Calculated properties

DFT-PBEsol predicts that C incorporated on the Ge sublattice (next to 2 Ge, 2 Ta and 7 V) in V7Ta3Ge6 (P-62m) (1 in 12) has an average DOS within approximately ±0.4 eV of the Fermi level of 0.703 states/eV per atom.
r2SCAN+rVV10 gives Cd2GeSe4 (I-42m) (remark: doubtful: it includes the strain energy of another functional's geometry) a formation energy from the elements of -0.53 eV per atom.
DFT-HSE06 gives a neutral Si-on-Ge antisite defect in SnGe4SiN8 (I-4) (28-atom cell, from the pure elements) a formation energy of -2.36 eV.
DFT-r2SCAN gives Cd2K2STe2 (C2/m) a θD from the mean sound velocity of 145.8 K.
HSEsol predicts that Sb incorporated on the Se sublattice (site 6 of 6) in ordered Mg0.5Zn0.5Se (P3m1) (5.56% Sb) has a calculated max. energy gap near EF of 1.198 eV, a calculated E_gap (HOMO-LUMO) of 0.000 eV, a total magnetization of the cell of 1 Bohr magnetons and a largest on-site spin moment of 0.315 Bohr magnetons.
DFT-r2SCAN gives a neutral Mo vacancy (next to 12 Fe and 4 Mo) in Fe8RuMo3 (P3m1) (36-atom cell) (remark: doubtful) an average outward displacement of the defect's nearest neighbors of -0.015 Å and a maximum host-atom displacement of 0.065 Å.
DFT-PBEsol predicts that AuCrTe2 (R-3m) has an average DOS within approximately ±0.2 eV of the Fermi level of 0.218 states/eV per atom, a Fermi-surface average of vF of 3.241 10⁵ m/s, a DOS spin polarization near EF of 26.49 % and a largest on-site spin moment of 2.988 Bohr magnetons.
DFT-PBEsol predicts that a neutral Cu vacancy in Cu4PtNb (F-43m) (24-atom cell, from the pure elements) has a formation energy of 0.79 eV.